DFT results

## Zr5InSb2 [I4/mcm]
DFT-r2SCAN results
colour CIELAB (L*): 74
colour CIELAB (a*): 1
colour CIELAB (b*): 7
colour CIELAB (C*): 7

## filled skutterudite PrRu₄As₁₂
DFT-r2SCAN results
volume: 18.3 Å³/atom